tetragonal P42/nmc ZrO2 with La substituting 6.25% of the cation sites and F substituting 3.12% of the anion sites, σ = 0, single SQS configuration, Zr30La2O62F2 | HSE06 on r²SCAN+rVV10 geometries (remark: not checked against measurements) | top of the occupied states relative to that of the polar Pca2_1 phase, anion-aligned: -0.12 eV | CBM relative to the polar Pca21 phase's CBM, anion-aligned: 0.04 eV
monoclinic (P21/c) ZrO2 with Sr on 6.25% of the cation sites and W on 6.25% of the cation sites, stress-free, one quasi-random Zr28Sr2W2O64 cell | HSE06 on r²SCAN+rVV10 geometries (remark: not checked against measurements) | top of the occupied states relative to that of the polar Pca2_1 phase, anion-aligned: -0.02 eV | CBM relative to the polar Pca21 phase's CBM, anion-aligned: -0.11 eV
antipolar orthorhombic (Pbca) Hf0.5Zr0.5O2 where Si occupies 6.25% of the cation sites and uncompensated vacancies occupy 1.56% of the O sites, σ = 0, single SQS configuration, Hf15Zr15Si2O63 | HSE06 on r²SCAN+rVV10 geometries (remark: not checked against measurements) | top of the occupied states relative to that of the polar Pca2_1 phase, anion-aligned: 1.14 eV | CBM relative to the polar Pca21 phase's CBM, anion-aligned: -0.21 eV
antipolar orthorhombic Pbca HfO2 with a chromium cation fraction of 12.5% and a compensating oxygen-vacancy concentration of 3.12% of O sites, σ = 0, single SQS configuration, Hf28Cr4O62 | HSE06 on r²SCAN+rVV10 geometries (remark: not checked against measurements) | top of the occupied states relative to that of the polar Pca2_1 phase, anion-aligned: -0.10 eV | CBM relative to the polar Pca21 phase's CBM, anion-aligned: 0.20 eV
tetragonal polymorph of ZrO2 (P42/nmc) with 6.25% of its cation sites taken by Sc and 3.12% by W, σ = 0, single SQS configuration, Zr29Sc2WO64 | HSE06 on r²SCAN+rVV10 geometries (remark: not checked against measurements) | top of the occupied states relative to that of the polar Pca2_1 phase, anion-aligned: -0.18 eV | CBM relative to the polar Pca21 phase's CBM, anion-aligned: 0.15 eV
antipolar Pbca phase of HfO2 with Ca and Mo substituted on 3.12% and 3.12% of the cation sites, respectively, σ = 0, single SQS configuration, Hf30CaMoO64 | HSE06 on r²SCAN+rVV10 geometries (remark: not checked against measurements) | top of the occupied states relative to that of the polar Pca2_1 phase, anion-aligned: -0.12 eV | CBM relative to the polar Pca21 phase's CBM, anion-aligned: -0.03 eV